Simulation summary

- ZrSc2S3 in P63/mmc, neutral Zr monovacancy (V_Zr), 36-site supercell, all Δμ = 0 relative to the elemental phases: optPBE-vdW (remark: doubtful: it includes the strain energy of another functional's geometry) defect formation enthalpy ΔHf 0.87 eV
- Mg3Zn2In in P4/mmm, (110) surface, 4.6 Å film: HISS (remark: doubtful) density of states within about 0.2 eV of the Fermi energy 0.450 states/eV per atom
- Hf6ZrCN6 in Cm, S substituting for N (site 2 of 6), 1 in 18: r²SCAN (remark: doubtful) substitutional energy 2.59 eV
- In2Mg2Sr2Ba (11-20) in R-3m, 7.8 Å thick film: SG4 vacuum work function 2.87 eV
- hexagonal yttrium disilicide, Pt atom occupying a Si lattice site (Pt_Si), 1 of 16 replaced: LDA density of states within about 0.4 eV of the Fermi energy 0.431 states/eV per atom
- AuLi2Ge in F-43m, neutral Li antisite on the Au site (Li_Au), 32-atom simulation cell: GGA-PBEsol density of states within about 0.4 eV of the Fermi energy 0.252 states/eV per atom
- Co4MnGe6 in I-42m, Ga atom occupying a Ge lattice site (Ga_Ge) (4-fold site), 1 of 18 replaced: GGA-PBEsol substitutional energy -0.14 eV
- AlGa5As2Sb4 in Cm, neutral As monovacancy (V_As) (next to 4 Ga), 36-atom simulation cell: r²SCAN displacement d_max of the most displaced host atom 2.659 angstrom